At the DFT (PBEsol) level, Ba<sub>4</sub>Au<sub>3</sub> [C2/m, No. 12] shows an enthalpy of formation of -0.56 eV atom⁻¹.